First-principles data

compound, symmetry, system, observed, method, theoretical band gap [eV]
β-carborundum, -, "(110) face, 15.4 Å film, hydrogen-capped", "bulk SiC (β (cubic, 3C), F-43m): band gap = 2.3 eV", HSE06@PBE, 2.61
1T-HfS2, P-3m1, -, band gap = 1.96 eV (indirect), GLLB-SC, 1.82